Computed values

Within PET-MAD, by classical dynamics at 300 K, AlPt$_{2}$Sc [P6$_{3}$/mmc] (temperature: 1600) is found to have an α$_{L}$(300 K) from MD with a universal MLIP of 12.3 ppm/K.

O$_{6}$ScY$_{3}$ [R$\bar{3}$] (temperature: 2400) was studied in PET-MAD, by classical dynamics at 300 K, where its α$_{L}$(300 K) from MD with a universal MLIP equals 9.1 ppm/K.

Within PET-MAD, by classical dynamics at 300 K, MoNaO$_{6}$W [P4mm] (temperature: 1200) is found to have an α$_{L}$(300 K) from MD with a universal MLIP of 12.0 ppm/K.

Within PET-MAD, by classical dynamics at 300 K, rock-salt LaTe [Fm$\bar{3}$m] (temperature: 1600) is found to have an α$_{L}$(300 K) from MD with a universal MLIP of 15.6 ppm/K.

GeKPRh$_{2}$ [Pnma] (temperature: 1200) was studied in PET-MAD, by classical dynamics at 300 K, where its α$_{L}$(300 K) from MD with a universal MLIP equals 19.5 ppm/K.

Within PET-MAD, by classical dynamics at 300 K, O$_{2}$Zr$_{15}$ [P$\bar{3}$] (temperature: 1200) is found to have an α$_{L}$(300 K) from MD with a universal MLIP of 7.0 ppm/K.

CaCu4MgO8 [I-4] (temperature: 1600) was studied in PET-MAD, by classical dynamics at 300 K, where its α$_{L}$(300 K) from MD with a universal MLIP equals 13.2 ppm/K.

Within PET-OMat, by classical dynamics at 300 K, monoclinic wolframite-type CuWO4 [P2/c] (temperature: 800) is found to have an α$_{L}$(300 K) from MD with a universal MLIP of 5.7 ppm/K.

GeNb$_{2}$O$_{7}$ [C2/c] (temperature: 1600) was studied in PET-MAD, by classical dynamics at 300 K, where its α$_{L}$(300 K) from MD with a universal MLIP equals 9.9 ppm/K.

O$_{5}$V$_{2}$ [C2] (temperature: 800) was studied in PET-MAD, by classical dynamics at 300 K, where its α$_{L}$(300 K) from MD with a universal MLIP equals 9.9 ppm/K.

CsFeMo2O8 [P-3] (temperature: 800) was studied in PET-OMat, by classical dynamics at 300 K, where its α$_{L}$(300 K) from MD with a universal MLIP equals 41.6 ppm/K.

Within PET-OMat, by classical dynamics at 300 K, Co$_{3}$O$_{4}$ [Cmmm] (temperature: 1200) is found to have an α$_{L}$(300 K) from MD with a universal MLIP of 10.5 ppm/K.

BaMo2O4 [P21/m] (temperature: 1600) was studied in PET-OMat, by classical dynamics at 300 K, where its α$_{L}$(300 K) from MD with a universal MLIP equals 11.1 ppm/K.

Within PET-MAD, by classical dynamics at 300 K, Cs$_{2}$O$_{12}$TiW$_{3}$ [R$\bar{3}$m] (temperature: 1200) is found to have an α$_{L}$(300 K) from MD with a universal MLIP of 6.8 ppm/K.

F$_{6}$GdRb$_{3}$ [I4/m] (temperature: 1200) was studied in PET-OMat, by classical dynamics at 300 K, where its α$_{L}$(300 K) from MD with a universal MLIP equals 31.0 ppm/K.

LaPO4 [P6222] (temperature: 1200) was studied in PET-MAD, by classical dynamics at 300 K, where its α$_{L}$(300 K) from MD with a universal MLIP equals 5.1 ppm/K.